First-principles data

We ran PBE+D3(BJ) on a neutral Mo-on-Nb antisite in NbMoSe4 (P-6m2) (24-atom cell) and found that its mean outward shift of the defect site's first shell of neighbours is -0.038 Å and its largest shift of a host atom is 0.068 Å.

We ran PBE on the (0 1 0) surface plane of Mo2WTa2 (Fmmm, No. 69) (9.1 Å film) (remark: doubtful: it includes the strain energy of another functional's geometry) and found that its surface energy is 2.73 J/m2.

When a neutral Li vacancy in LiAuS (Fddd) (24-atom cell, from the pure elements) is calculated with PET-OMat-S (machine-learned potential), the defect formation energy is 2.34 eV.

When a Ta-for-W substitution in tungsten tetraboride (Immm, No. 71) (under +1.5% of biaxial strain in the (001) plane, 1 in 6) is calculated with PBEsol, the lattice constant a is 3.002 Å, the lattice constant b is 5.026 Å, the lattice constant c is 5.777 Å, the mean distance from the doped site to its 12 nearest neighbours is 2.309 Å and the change in volume per atom is 0.402 %.

When the (1 0 0) surface plane of PbSi4Ge5 (I-4m2, No. 119) (6.1 Å film) is calculated with AM05 (remark: doubtful: the cells may differ in a second way, such as a distortion that only some of them made, so their differences needn't come from the stated change), the work function is 4.22 eV.

We ran PBE on SnBi4Ge3O14 (R-3m, No. 166) and found that its energy of formation is -1.44 eV/atom.

When a (11-20) film of AlGaSr (about 11 Å thick, with Cd for the outermost Al) is calculated with AM05, the theoretical band gap is 0.00 eV.

We ran r2SCAN on the (1 1 0) surface plane of MoCaBa2O6 (Fm-3m, No. 225) (9.0 Å film) and found that its electron affinity is 3.17 eV.

We ran PET-OMAD-S (machine-learned potential) on the (100) surface of NaInSeTe (C2/m) (12.0 Å film) and found that its surface energy is 0.14 J/m2.

We ran revPBE on Sb substituting for Zr in ZrSeF2 (P4/mmm) (1 in 8) and found that its theoretical gap between filled and empty levels is 0.000 eV.

Measurements on bulk Y (α, P63/mmc) find a band gap of 0 eV (a metal, no gap). We ran WC on the (10-11) surface plane of hcp yttrium (8.2 Å film) and found that its theoretical band gap is 0.00 eV.

We ran PBEsol on Y2CaTe2Se2 (P2/m, No. 10) and found that its lattice constant a is 7.115 Å, its lattice constant b is 4.237 Å, its lattice constant c is 7.234 Å, its density is 4.924 g/cm³, its mean distance to the nearest neighbour is 2.882 Å and its β of the conventional cell is 102.7 °.

We ran GFN1-xTB (tight binding) on Al4AsP3 (Pm, No. 6) and found that its bulk modulus is 44 GPa.

When the (10-10) surface of wurtzite ZnO (P63mc) (5.7 Å film) is calculated with SevenNet-l3i5+D3(BJ) (machine-learned potential), the surface energy is 1.08 J/m2.

We ran PBE on the (1 0 0) surface plane of Na3HF2 (C2/m, No. 12) (10.0 Å film) and found that its ionization energy is 4.50 eV.

When a sheet of Al2SeS (R3m, No. 160) (2 layers) is calculated with PBE+D3(BJ) (remark: doubtful), the ionization energy is 5.73 eV.

We ran LDA on Sn2SeTe (P4/mmm) and found that its volume is 27.8 Å³/atom.

We ran AM05 on neutral antisite Li on the Ti sublattice (site 2 of 2) in Ti3LiS6 (P-3m1, No. 164) (30-atom cell) and found that its density of states within about 0.4 eV of the Fermi level is 0.311 states/eV per atom.

When a neutral N-site vacancy (next to 6 Y) in AlScY2N4 (R3m, No. 160) (32-atom cell, from the pure elements) is calculated with PBEsol, the defect formation energy is 3.85 eV.

We ran MACE-MPA-0 (machine-learned potential) on a neutral Zn-on-Mg antisite in MgZnO2 (R-3m) (under -1.6% of biaxial strain in the (0001) plane ({111} on the underlying cubic axes), 28-atom cell, from the pure elements) and found that its defect formation energy is 2.82 eV.

We ran r2SCAN on Ga substituting for Ge (site 2 of 2) in Pt3PdGe2Si2 (Pm) (12.5% Ga) and found that its density of states within about 0.4 eV of the Fermi level is 0.239 states/eV per atom.

When a Sb-for-Mo substitution (site 2 of 2) in molybdenum mononitride (P63/mmc, No. 194) (6.25% Sb) is calculated with PBE, the lattice constant a is 2.876 Å, the lattice constant c is 11.60 Å, the mean distance from the doped site to its 6 nearest neighbours is 2.400 Å and the change in volume per atom is 2.815 %.

When undoped LiF (Fm-3m) is measured, the band gap is 13.6 eV (direct, at zone centre). When a neutral F interstitial in LiF (Fm-3m) (32-atom cell) is calculated with r²SCAN+rVV10, the theoretical widest gap near the Fermi level is 7.733 eV and the theoretical gap between filled and empty levels is 2.203 eV.

We ran optB88-vdW on BiInNi2 (Pmn21, No. 31) and found that its density of states within about 0.2 eV of the Fermi level is 0.675 states/eV per atom.